Simulation summary

1. YTa2N4 [Cmcm]: OFR2 average DOS within approximately ±0.4 eV of the Fermi level 0.164 states/eV per atom